First-principles data

Ag3Mg4F12 (Im-3) | DFT-r2SCAN | magnetic Curie temperature 2.8 K | T_ord (mean field) 3.2 K | θCW 3.2 K | spin-wave bandwidth 6.6 meV
MnMgO4 (#20) | DFT-r2SCAN | magnetic Curie temperature 214 K | T_ord (mean field) 281 K | θCW 281 K | spin-wave bandwidth 235 meV
Na2CuO4H4 (#33) | r²SCAN+U | magnetic Curie temperature 12 K | T_ord (mean field) 21 K | θCW 21 K | spin-wave bandwidth 21 meV | spin-wave exchange stiffness D 23 meV Å² | Aex 0.09 pJ/m
Fe3MgSr4O12 (#229) | DFT-r2SCAN | magnetic Curie temperature 424 K | T_ord (mean field) 620 K | θCW 620 K | spin-wave bandwidth 175 meV
Mn2Na14O9 (#147) | r²SCAN+U | magnetic Curie temperature 6.4 K | T_ord (mean field) 8.3 K | θCW 8.3 K | spin-wave bandwidth 1.2 meV | spin-wave exchange stiffness D 5.3 meV Å² | Aex 0.06 pJ/m
VK4S4 (#137) | r²SCAN+rVV10 | magnetic Curie temperature 2.8 K | T_ord (mean field) 3.7 K | θCW 3.7 K | spin-wave bandwidth 3.6 meV | spin-wave exchange stiffness D 14 meV Å² | Aex 0.02 pJ/m
MoMnF6 (#148) | r²SCAN+U | magnetic Curie temperature 40 K | T_ord (mean field) 56 K | θCW -41 K | spin-wave bandwidth 15 meV | spin-wave exchange stiffness D 46 meV Å² | Aex 0.49 pJ/m
BaVMoO6 (C2) | r²SCAN+U | magnetic Curie temperature 22 K | T_ord (mean field) 35 K | θCW 35 K | spin-wave bandwidth 27 meV | spin-wave exchange stiffness D 49 meV Å² | Aex 0.15 pJ/m
IrNi2 (#63) | DFT-r2SCAN | magnetic Curie temperature 408 K | T_ord (mean field) 570 K | θCW 551 K | spin-wave bandwidth 876 meV
PdY2GeSi (#12) | DFT-r2SCAN | magnetic Curie temperature 137 K | T_ord (mean field) 221 K | θCW 221 K | spin-wave bandwidth 301 meV
InCuTiMg (#99) | DFT-r2SCAN | magnetic Curie temperature 181 K | T_ord (mean field) 270 K | θCW 270 K | spin-wave bandwidth 265 meV
ReFeBr7 (#7) | r²SCAN+U+rVV10 | magnetic Curie temperature 80 K | T_ord (mean field) 182 K | θCW -237 K | spin-wave bandwidth 33 meV | spin-wave exchange stiffness D 191 meV Å² | Aex 0.57 pJ/m
CrRaF6 (#12) | r²SCAN+U | magnetic Curie temperature 3.3 K | T_ord (mean field) 4.5 K | θCW 4.5 K | spin-wave bandwidth 2.2 meV | spin-wave exchange stiffness D 4.7 meV Å² | Aex 0.03 pJ/m
Cr4AlCuSe8 (#216) | DFT-r2SCAN | magnetic Curie temperature 39 K | T_ord (mean field) 204 K | θCW 204 K | spin-wave bandwidth 59 meV
BaFeP2O8 (#12) | DFT-r2SCAN | magnetic Curie temperature 118 K | T_ord (mean field) 208 K | θCW 208 K | spin-wave bandwidth 41 meV
VWO4 (Pna21) | r²SCAN+U | magnetic Curie temperature 173 K | T_ord (mean field) 231 K | θCW 174 K | spin-wave bandwidth 173 meV | spin-wave exchange stiffness D 153 meV Å² | Aex 2.9 pJ/m
Ni5Li2O10 (#12) | r²SCAN+U | magnetic Curie temperature 8.5 K | T_ord (mean field) 18 K | θCW 18 K | spin-wave bandwidth 19 meV | spin-wave exchange stiffness D 12 meV Å² | Aex 0.06 pJ/m
V4CrFeO12 (#5) | r²SCAN+U | magnetic Curie temperature 114 K | T_ord (mean field) 182 K | θCW -19 K | spin-wave bandwidth 113 meV
Ni4MgCu3O12 (#204) | DFT-r2SCAN | magnetic Curie temperature 425 K | T_ord (mean field) 586 K | θCW 586 K | spin-wave bandwidth 850 meV
FeZn13 (C2/m) | DFT-r2SCAN | magnetic Curie temperature 338 K | T_ord (mean field) 433 K | θCW 433 K | spin-wave bandwidth 239 meV
Cs4NaCr3Br12 (Im-3m) | DFT-r2SCAN | magnetic Curie temperature 351 K | T_ord (mean field) 526 K | θCW 526 K | spin-wave bandwidth 141 meV
RhCrTi2 (#123) | DFT-r2SCAN | magnetic Curie temperature 639 K | T_ord (mean field) 827 K | θCW 827 K | spin-wave bandwidth 426 meV
Pt5Pd2Rh (#69) | DFT-r2SCAN | magnetic Curie temperature 439 K | T_ord (mean field) 586 K | θCW 515 K | spin-wave bandwidth 892 meV
C4H6CuO6 (#14) | r²SCAN+rVV10 | magnetic Curie temperature 7.1 K | T_ord (mean field) 13 K | θCW 13 K | spin-wave bandwidth 14 meV | spin-wave exchange stiffness D 14 meV Å² | Aex 0.04 pJ/m